Calculated properties

When Ta2HfN (space group P4/nmm) is calculated with r2SCAN, the density of states within about 0.2 eV of the Fermi energy is 0.613 states/eV per atom.